First-principles data

With HSE06 hybrid DFT, we obtain for trigonal Sn₂Ge₂S₇Se in #156 (remark: doubtful: it includes the strain energy of another functional's geometry) an enthalpy of mixing ΔH_mix from the P3m1 end members Sn₄S₇Se and Ge₄S₇Se of 35.82 meV atom⁻¹.